First-principles data

Formula, Case, Functional, Remark, Lower bound on log₁₀ of the uptake rate on H-passivated SiGe relative to that on SiO2 (T = 400 °C), Lower bound on log₁₀ of the uptake rate on H-passivated SiGe relative to that on SiO2 (T = 500 °C), Lower bound on log₁₀ of the uptake rate on H-passivated SiGe relative to that on SiO2 (T = 600 °C), Upper bound on log₁₀[r_uptake(H-terminated SiGe)/r_uptake(SiO2)] at T = 400 °C, Upper bound on log₁₀[r_uptake(H-terminated SiGe)/r_uptake(SiO2)] at T = 500 °C, Upper bound on log₁₀[r_uptake(H-terminated SiGe)/r_uptake(SiO2)] at T = 600 °C
"Si0.5Ge0.5(100)-(2×1), with one H on each dimer atom versus amorphous SiO2 with 4.1 OH per nm²", "initial uptake of PCl3 with no inhibitor, 10 Pa precursor partial pressure", transition-state theory on r2SCAN+rVV10 (no better than guessing on published processes), "this method missed its lab check on sticking probabilities; first steps on ideal surfaces, not a film's selectivity; one patch of a glass that a learned potential made; the limits are for a further step that takes 1 s or no time; the slab has a lower form; this approach missed its lab check on selectivity; uptake on H-terminated SiGe may be too low", -1.9, -2.3, -3.5, -0.6, -0.6, -0.5